Simulation summary

## trigonal InSiTe3(0001) surface (P-31m)
r²SCAN results
IP: 5.46 eV

## tetragonal CaBeO2(110) surface (I-42d)
r²SCAN results
IP: 4.70 eV

## SmInS3 (Pnma), (100) surface
r²SCAN+rVV10 results
remark: 4f levels left out
IP: 6.25 eV

## CdSiN2 (Pmc21), (010) surface
r²SCAN results
IP: 4.56 eV